DFT results

Fe4Sb2TeSe (P-6m2), 1 + 1 superlattice / DFT (LDA) / net spin moment: 0.63 μB per atom
niobium diselenide, two-dimensional structure, double layer, interlayer rotation 180°, Se–Se eclipsed across the interface / PBE+D3(BJ) / work function Φ: 5.55 eV
cubic silver tantalate / DFT-PBE / crystal density: 8.785 g cm⁻³ / average nearest-neighbour interatomic distance: 2.162 angstrom / unit-cell edge length a: 3.993 angstrom / mean nearest-neighbour (NN) distance of silver for a coordination number of 12: 2.824 angstrom; vs experiment: AgTaO3 (perovskite type): density 9.244 g/cm³ (X-ray cell volume)
BSb, sheet / LDA+SOC / ionization potential (IP): 4.70 eV
Co₂NiPdGeSi₃ (No. 6), 1/1 superlattice / SevenNet-0 (machine-learned potential) / Hill shear modulus: 47.72 GPa / Young's modulus E in the Hill approximation: 130.5 GPa / highest phonon frequency at q = 0 for the cell used in the calculation: 390.1 cm⁻¹
GeBiSbTe₄, two-dimensional structure, double layer, interlayer rotation 180°, Te–Te eclipsed across the interface / DFT (LDA) (remark: doubtful) / work function Φ: 5.38 eV
BiSbSeTe₂, two-dimensional structure / HSE06@PBE / calculated minimum direct energy gap: 1.346 eV
ZrSnS₃Te (No. 1), 1/1 superlattice / DFT-r2SCAN / average electron effective mass: 0.67 m₀
Nb₆IrAu (No. 115), 2/2 superlattice / DFT (LDA) / mean atomic volume: 16.9 Å³ per atom
lutetium (No. 194) / DFT-PBE / mean density of states in a window of roughly ±0.4 eV centred on EF: 1.534 states/eV per atom
HfZrGeSiS₂ (No. 25), 1/1 superlattice / DFT-PBEsol / mean atomic volume: 16.7 Å³ per atom
zincblende aluminum nitride / DFT-PBEsol / calculated electronic band gap: 3.19 eV; vs experiment: band gap 5.4 eV (zincblende, 298 K)